When ZnO (space group P6_3mc) (wurtzite-type, sheared along [1-100] on (0001) with the remaining stresses relaxed to zero) is calculated with r2SCAN, the strain normal to the plane (at 21% shear strain) is 0.5 %, the strain normal to the plane (at 24.5% shear strain) is 0.5 %, the strain normal to the plane (at 28% shear strain) is 0.4 %, the strain normal to the plane (at 31.5% shear strain) is 0.4 %, the strain normal to the plane (at 35% shear strain) is 0.4 % and the strain normal to the plane (at 38.5% shear strain) is 0.4 %.
When Ir (space group Fm-3m) (under (001)[100] shear, all other stress components relaxed) is calculated with r2SCAN (remark: past the first instability in r2SCAN), the strain normal to the plane (at 12.2% shear strain) is 2.2 %, the strain normal to the plane (at 14% shear strain) is 2.8 %, the strain normal to the plane (at 15.8% shear strain) is 3.5 % and the strain normal to the plane (at 17.5% shear strain) is 4.4 %.